DFT results

Calculations on GeSc2SeTe3 [Imm2] with r²SCAN yield a mean electron effective mass of 0.43 m_e.
Calculations on TaSi2 [P6/mmm] with GGA-PBEsol yield a formation energy of -0.08 eV/atom. In experiments on TaSi2 (hexagonal, P6222), the formation enthalpy is -28.5 kcal/mol (298 K).